When lithium gadolinium tungstate (LiGdW2O8) in P-1, no. 2 is calculated with r2SCAN+U (remark: the magnetic order is undecided), the net magnetization is 0.58 Bohr magnetons per atom.

When Al2VO8As in C2, no. 5 is calculated with r2SCAN+U, the net magnetization is 0.00 Bohr magnetons per atom.

When AsCl5 in P1 is calculated with r2SCAN+D3, the net magnetization is 0.00 Bohr magnetons per atom.

We ran DFT (PBE) on ScFeNiO4 in Imma, no. 74 and found that its net magnetization is 0.43 Bohr magnetons per atom.

We ran DFT (PBE) on AcCsTe2 in R-3m, no. 166 and found that its net magnetization is 0.00 Bohr magnetons per atom.

We ran r2SCAN+U on HfCoF6 in P2_1/c, no. 14 and found that its net magnetization is 0.00 Bohr magnetons per atom.

We ran DFT (PBE) on CrU2N3 in Immm and found that its net magnetization is 0.33 Bohr magnetons per atom.

When Cr3Na2As3 in Pm, no. 6 is calculated with r2SCAN meta-GGA, the net magnetization is 0.00 Bohr magnetons per atom.

We ran r2SCAN meta-GGA on ZnAgLiF6 in P-31c, no. 163 and found that its net magnetization is 0.00 Bohr magnetons per atom.

We ran r2SCAN meta-GGA on cesium monoxide (Cs2O) in Pnma, no. 62 and found that its net magnetization is 0.00 Bohr magnetons per atom.

When Tl3BO3 in P63/m is calculated with r2SCAN meta-GGA, the net magnetization is 0.00 Bohr magnetons per atom.

When PdBaTe in P2_13, no. 198 is calculated with r2SCAN meta-GGA, the net magnetization is 0.00 Bohr magnetons per atom.